Computed values

CsCl-type rubidium bromide (uniaxial [110] strain of +2.25%) was studied in GW (G₀W₀@PBE), where its calculated Eg equals 6.43 eV. Experimentally, unstrained RbBr (rocksalt, Fm-3m) has a band gap of 7.4 eV.